Calculated properties

PBEsol run on Si: the Si(001) surface with 1 N, 1 O and 1 Si added, structure adb1c7 finished: energy from the start = -1.37 eV
PBEsol run on HfO2: monoclinic HfO2 with 1 Ag, 2 N and 1 H added, and 3 O removed, structure fecc79 finished: energy from the start = -0.37 eV